- Sn4TeS7 (P3m1): PET-OMat-S+D3(BJ) (machine-learned potential) cell volume per atom 24 Å³/atom